First-principles data

We ran r2SCAN on the barium tin nitride Ba₇Sn₃N₂ [Cmmm] and found that its electrons per atom (filled shells, Ba 5p) is 6.0, its band centre from the Fermi level (filled shells, Ba 5p) is -13.67 eV, its electrons per atom (filled shells, Sn 5s) is 1.7, its band centre from the Fermi level (filled shells, Sn 5s) is -6.55 eV, its electrons per atom (filled shells, Sn 5p) is 3.7 and its band centre from the Fermi level (filled shells, Sn 5p) is -1.17 eV.

When Ac6 Ge2 Mg1 S14 [P3] is calculated with r2SCAN+rVV10, the electrons per atom (filled shells, Ac 6d) is 1.8, the electrons per atom (filled shells, Ac 5f) is 0.5, the band centre from the valence band top (filled shells, Ac 5f) is -2.51 eV, the electrons per atom (filled shells, Ge 4s) is 1.2, the band centre from the valence band top (filled shells, Ge 4s) is -9.87 eV and the electrons per atom (filled shells, Ge 4p) is 2.2.

When intermetallic La₆Mg₅Bi [Cmmm] is calculated with r2SCAN, the electrons per atom (filled shells, La 5d) is 2.6, the band centre from the Fermi level (filled shells, La 5d) is -1.20 eV, the electrons per atom (filled shells, La 4f) is 0.1, the band centre from the Fermi level (filled shells, La 4f) is -0.77 eV, the electrons per atom (filled shells, Bi 6s) is 1.6 and the band centre from the Fermi level (filled shells, Bi 6s) is -10.92 eV.

When C12H8N4Nd2O14 [C2/c] is calculated with r2SCAN+rVV10, the electrons per atom (filled shells, Nd 5d) is 1.2, the band centre from the valence band top (filled shells, Nd 5d) is -3.95 eV, the electrons per atom (filled shells, C 2p) is 2.2, the band centre from the valence band top (filled shells, C 2p) is -5.57 eV, the electrons per atom (filled shells, O 2p) is 4.7 and the band centre from the valence band top (filled shells, O 2p) is -3.15 eV.

We ran r2SCAN on the magnesium ruthenium arsenide MgRu₆As₄ [P6̄m2] and found that its electrons per atom (filled shells, Ru 4d) is 7.4, its band centre from the Fermi level (filled shells, Ru 4d) is -2.43 eV, its electrons per atom (filled shells, As 4s) is 1.5, its band centre from the Fermi level (filled shells, As 4s) is -12.33 eV, its electrons per atom (filled shells, As 4p) is 3.4 and its band centre from the Fermi level (filled shells, As 4p) is -4.85 eV.

When Na4 Pu3 S8 Sb1 [R3̄m] is calculated with r2SCAN, the electrons per atom (filled shells, Pu 6d) is 2.0, the electrons per atom (filled shells, Pu 5f) is 5.3, the band centre from the valence band top (filled shells, Pu 5f) is -0.63 eV, the electrons per atom (filled shells, Sb 5s) is 1.9, the band centre from the valence band top (filled shells, Sb 5s) is -8.17 eV and the electrons per atom (filled shells, Sb 5p) is 2.1.

When the barium titanium sulfide BaTi₄S₈ [R3̄m] is calculated with r2SCAN, the electrons per atom (filled shells, Ba 5p) is 6.0, the band centre from the Fermi level (filled shells, Ba 5p) is -13.91 eV, the electrons per atom (filled shells, Ti 3d) is 2.7, the band centre from the Fermi level (filled shells, Ti 3d) is -3.57 eV, the electrons per atom (filled shells, S 3p) is 4.7 and the band centre from the Fermi level (filled shells, S 3p) is -3.74 eV.

When intermetallic Nb₂MnCo₉ [P4/mmm] is calculated with r2SCAN, the electrons per atom (filled shells, Nb 4d) is 4.4, the band centre from the Fermi level (filled shells, Nb 4d) is -3.36 eV, the electrons per atom (filled shells, Mn 3d) is 5.8, the band centre from the Fermi level (filled shells, Mn 3d) is -2.27 eV, the electrons per atom (filled shells, Co 3d) is 7.8 and the band centre from the Fermi level (filled shells, Co 3d) is -2.33 eV.

We ran r2SCAN on intermetallic Sc₆Ir₅Ga [Immm] and found that its electrons per atom (filled shells, Sc 3d) is 1.9, its band centre from the Fermi level (filled shells, Sc 3d) is -2.79 eV, its electrons per atom (filled shells, Ir 5d) is 8.1, its band centre from the Fermi level (filled shells, Ir 5d) is -3.03 eV, its electrons per atom (filled shells, Ga 4s) is 1.3 and its band centre from the Fermi level (filled shells, Ga 4s) is -7.00 eV.

We ran r2SCAN+rVV10 on As1 Pt3 Te4 Y8 [R3̄m] and found that its electrons per atom (filled shells, Y 4d) is 2.0, its band centre from the Fermi level (filled shells, Y 4d) is -2.92 eV, its electrons per atom (filled shells, Pt 5d) is 9.0, its band centre from the Fermi level (filled shells, Pt 5d) is -3.72 eV, its electrons per atom (filled shells, As 4s) is 1.5 and its band centre from the Fermi level (filled shells, As 4s) is -11.09 eV.

We ran r2SCAN on intermetallic La₄Pd₃Au₅ [Pm] and found that its electrons per atom (filled shells, La 5d) is 2.1, its band centre from the Fermi level (filled shells, La 5d) is -2.71 eV, its electrons per atom (filled shells, La 4f) is 0.2, its band centre from the Fermi level (filled shells, La 4f) is -2.54 eV, its electrons per atom (filled shells, Pd 4d) is 9.3 and its band centre from the Fermi level (filled shells, Pd 4d) is -3.07 eV.

We ran r2SCAN+rVV10 on the silver manganese indium selenide AgMn₂InSe₄ [I4̄2m] and found that its electrons per atom (filled shells, Ag 4d) is 9.8, its band centre from the valence band top (filled shells, Ag 4d) is -2.92 eV, its electrons per atom (filled shells, Mn 3d) is 5.3, its band centre from the valence band top (filled shells, Mn 3d) is -2.49 eV, its electrons per atom (filled shells, In 5s) is 1.0 and its band centre from the valence band top (filled shells, In 5s) is -6.28 eV.

We ran r2SCAN on Ir1 Pt1 Rh1 Y3 Zn3 [P6̄] and found that its electrons per atom (filled shells, Y 4d) is 2.2, its band centre from the Fermi level (filled shells, Y 4d) is -2.82 eV, its electrons per atom (filled shells, Rh 4d) is 8.8, its band centre from the Fermi level (filled shells, Rh 4d) is -2.32 eV, its electrons per atom (filled shells, Ir 5d) is 8.3 and its band centre from the Fermi level (filled shells, Ir 5d) is -2.57 eV.

When TaRhP [Pnma] is calculated with r2SCAN, the electrons per atom (filled shells, Ta 5d) is 4.1, the band centre from the Fermi level (filled shells, Ta 5d) is -3.49 eV, the electrons per atom (filled shells, Rh 4d) is 8.2, the band centre from the Fermi level (filled shells, Rh 4d) is -3.99 eV, the electrons per atom (filled shells, P 3p) is 3.5 and the band centre from the Fermi level (filled shells, P 3p) is -6.12 eV.

We ran r2SCAN on FeCo4Al [C2/m] and found that its electrons per atom (filled shells, Fe 3d) is 6.7, its band centre from the Fermi level (filled shells, Fe 3d) is -3.31 eV, its electrons per atom (filled shells, Co 3d) is 7.8, its band centre from the Fermi level (filled shells, Co 3d) is -2.91 eV, its electrons per atom (filled shells, Al 3p) is 2.7 and its band centre from the Fermi level (filled shells, Al 3p) is -4.29 eV.

We ran r2SCAN+rVV10 on C₉H₁₃NO₂S [P2₁] and found that its electrons per atom (filled shells, N 2p) is 3.7, its band centre from the valence band top (filled shells, N 2p) is -5.33 eV, its electrons per atom (filled shells, S 3p) is 1.4 and its band centre from the valence band top (filled shells, S 3p) is -7.53 eV.